Computed values

Task: estimate the rev-vdW-DF2 result for tetragonal La₃RuZn₂ in P4/mmm.
Answer: lowest optical phonon at the zone centre (negative if imaginary) 43.77 cm⁻¹

Task: estimate the r2SCAN result for monoclinic Si₂S₃O in C2.
Answer: lowest optical phonon at the zone centre (negative if imaginary) 107.4 cm⁻¹

Task: estimate the PET-OMat-S (machine-learned potential) result for tetragonal YCuOS in P4/nmm (pressure: 5 GPa).
Answer: lowest optical phonon at the zone centre (negative if imaginary) 72.35 cm⁻¹

Task: estimate the r2SCAN result for monoclinic In₂SbGaAlAs₅ in Cm.
Answer: lowest optical phonon at the zone centre (negative if imaginary) 44.22 cm⁻¹

Task: estimate the r2SCAN result for rhombohedral Na₂SiSeO₆ in R3 (lattice parameters set to Na₂SiTeO₆ values).
Answer: lowest optical phonon at the zone centre (negative if imaginary) 184.6 cm⁻¹, mean electronic relative permittivity 3.190, long-wavelength refractive index (mean over directions) 1.786 and birefringence (extraordinary less ordinary index) -0.260

Q: What does rVV10 give for W3TaSe4Te4 in Pmm2?
A: The lowest optical phonon at the zone centre (negative if imaginary) is 19.18 cm⁻¹.

Task: estimate the PBEsol result for tetragonal Ir₂InPb in P4/mmm.
Answer: lowest optical phonon at the zone centre (negative if imaginary) 64.38 cm⁻¹

Task: estimate the PBEsol result for rhombohedral Ba₂NiCu in R3m.
Answer: lowest optical phonon at the zone centre (negative if imaginary) 48.65 cm⁻¹, resistivity from phonons at 300 K (in the basal plane) 49.54 μΩ cm, resistivity from phonons at 300 K (along c) 50.44 μΩ cm, electron-phonon coupling constant λ 0.484 and electrons' mean free path at 300 K 3.985 nm

Q: What does PBEsol give for cubic NaAgTe in F-43m?
A: The lowest optical phonon at the zone centre (negative if imaginary) is 76.75 cm⁻¹.

Q: What does r2SCAN give for CuAu-ordered GaAlN2 in P-4m2 (+2.25% shear strain between [100] and [001])?
A: The lowest optical phonon at the zone centre (negative if imaginary) is 261.3 cm⁻¹, the mean lattice thermal conductivity at 300 K is 145.1 W/(m K), the lattice thermal conductivity across the c axis at 300 K is 157.8 W/(m K), the lattice thermal conductivity along the c axis at 300 K is 119.7 W/(m K) and the mean lattice thermal conductivity at 300 K with a single isotope of each element is 155.2 W/(m K).

Q: What does r2SCAN give for trigonal ScAl₅N₆ in P31m?
A: The lowest optical phonon at the zone centre (negative if imaginary) is 233.0 cm⁻¹, the mean lattice thermal conductivity at 300 K is 80.01 W/(m K), the lattice thermal conductivity across the c axis at 300 K is 76.18 W/(m K), the lattice thermal conductivity along the c axis at 300 K is 87.67 W/(m K) and the mean lattice thermal conductivity at 300 K with a single isotope of each element is 80.06 W/(m K).

Q: What does MACE-MPA-0 (machine-learned potential) give for orthorhombic Ti₂PtPdSi₂ in Pmn2₁?
A: The lowest optical phonon at the zone centre (negative if imaginary) is 84.50 cm⁻¹.

Q: What does r2SCAN give for rhombohedral elemental antimony in R-3m (+1% equibiaxial strain in (11-20), other strain components zero)?
A: The lowest optical phonon at the zone centre (negative if imaginary) is 114.1 cm⁻¹.

Q: What does PET-OMat-S (machine-learned potential) give for Ca2Rh3Ni in R-3m?
A: The lowest optical phonon at the zone centre (negative if imaginary) is 101.8 cm⁻¹.

Task: estimate the LDA result for monoclinic PoSe₂ in C2/m (remark: doubtful: it relaxed to a cell whose proportions differ from the given one's by over 8%).
Answer: lowest optical phonon at the zone centre (negative if imaginary) 44.80 cm⁻¹

Q: What does SevenNet-0 (machine-learned potential) give for orthorhombic ordered Zr₀.₅Ti₀.₅Ni₃ in Cmmm?
A: The lowest optical phonon at the zone centre (negative if imaginary) is 96.17 cm⁻¹.